Simulation summary

an N vacancy near the interface of Al2SiO5 on GaN(0001), 1.5 Å into the GaN from interface 1, the Ga face, (0001), of GaN against Al2SiO5 by DFT-HSE06 (remark: one site in one model; a metastable level; this method missed its lab check) => 0/-1 CTL relative to the GaN VBM 2.76 eV
gas-phase reaction Al(CH3)Br2 → AlBr + CH3Br by transition-state theory on r2SCAN-D4//PBE0-D3(BJ) with Lindemann falloff (remark: the same calculation in ωB97M-V missed its lab check on main-group rates; the program warned about an electronic state) => log10 k (s⁻¹) at 300 °C in 100 Pa N2 -22.8
Al2O3 (space group R-3c), cleavage on the (01-11) plane, corundum-type structure, a corrugated cut whose sides interlock by 0.44 Å, with O outermost on both sides by DFT-r2SCAN (remark: this cut was chosen for its relaxed work, and a flat one may break fewer bonds) => cleavage stress σ at an opening of 0.15 Å (unrelaxed) 31.0 GPa, cleavage stress σ at an opening of 0.3 Å (unrelaxed) 45.1 GPa, cleavage stress σ at an opening of 0.45 Å (unrelaxed) 49.4 GPa, cleavage stress σ at an opening of 0.6 Å (unrelaxed) 48.1 GPa, cleavage stress σ at an opening of 0.8 Å (unrelaxed) 42.2 GPa, cleavage stress σ at an opening of 1.05 Å (unrelaxed) 32.9 GPa
surface reaction MoO2F2(ads) + Si(ads) → MoO2F(ads) + SiF(ads) on Mo(110) bearing 10.7 preadsorbed Si per nm², A = 1.12 nm² by optB88-vdW//rev-vdW-DF2 (remark: the same calculation in rev-vdW-DF2 missed its lab check on clean surfaces' barriers; the surface itself rearranges) => TS energy shift, covered minus clean surface, gas-referenced 2.37 eV
CH3CH(CH3)OH(ads) → CH3C(CH3)OH(ads) + H(ads) on Ru(0001) at a CH2CHCH2 precoverage of 2.9 nm⁻², A = 1.02 nm² by rev-vdW-DF2 (remark: this method missed its lab check on clean surfaces' barriers) => E_TS − E_IS, with the adsorbed reactant as initial state 0.96 eV
gaseous SnMe2Et, name: ethyldimethyltin by binary-encounter-Bethe (BEB) theory on G0W0 levels//ωB97X-D3(BJ) (remark: not checked against measurements) => total ionization cross section at an incident electron energy of 8 eV 0.109 Å², total ionization cross section at an incident electron energy of 10 eV 0.571 Å², total ionization cross section at an incident electron energy of 12 eV 1.52 Å², total ionization cross section at an incident electron energy of 15 eV 3.47 Å², total ionization cross section at an incident electron energy of 20 eV 7.73 Å², total ionization cross section at an incident electron energy of 30 eV 13.3 Å²
wurtzite AlN (space group P63mc), Pd on Al's site, charge 0, spin 3/2, about C3v symmetry, nucleus: N with 4 Al at 1.88 to 1.90 Å, 4.8 Å from the atom with the most spin, mean of 6 alike by r2SCAN on HSE06 geometries (remark: in a test radical the isotropic part was over 25% off the all-electron value) => isotropic part of the nitrogen-14 hyperfine tensor 0.92 MHz, dipolar hyperfine coupling T of ¹⁴N (A∥ = A_iso + 2T) 0.35 MHz
A-type lanthanum sesquioxide, nitrogen–nitrogen defect pair (N_O–N_O), charge +4, at a 4-fold site of O, Ci but nearly C2h symmetry, local vibrational mode: the only one, mainly a stretch of N-N by HSE06 at r2SCAN's lattice (remark: its lab check passed, but had no case like this) => harmonic vibrational wavenumber 2409 1/cm